Computed values

HSE06 on r2SCAN geometries predicts that an O atom (bonded to 1 In, 2 Ga and 1 Zn; 3.44 Å from the defect) at an O vacancy (charge 0; the missing O was bonded to 2 In and 1 Zn; nearest metals In at 1.6 Å, In at 1.7 Å, Zn at 2.2 Å, Ga at 3.2 Å and Zn at 3.3 Å) in underdense amorphous InGaZnO$_{4}$ of density 5.24 g/cm³ (remark: such values missed their lab check; a learned potential made the glass) has an electric quadrupole coupling constant C_Q of the O-17 nucleus of 4.21 MHz.
RPBE gives the Σ21(541)[$\bar{1}$11] STGB in fcc Cu (remark: the same calculation in r2SCAN missed its lab check) a GB energy of 0.703 J m⁻².
PBE0-D3(BJ)//ωB97X-D3(BJ) predicts that the dipolar dissociation (DD) channel e⁻ + Ru(CO)(PF$_{3}$) → [PF$_{3}$]⁻ + [Ru(CO)]⁺ + e⁻ (gas phase) (remark: not checked against measurements; a ground state's spin is unsure) has a minimum energy thermochemically required for the reaction at 0 K of 9.47 eV.
ωB97X-D3(BJ) gives gaseous Cu(nacnac)(CO) (name: carbonyl(N,N'-dimethyl-2,4-pentanediiminato)copper) a q$_{Hirshfeld}$(Cu) of 0.39 e, a Hirshfeld charge on the N,N'-dimethyl-2,4-pentanediiminato ligand of -0.33 e and a CO ligand charge (Hirshfeld) of -0.06 e.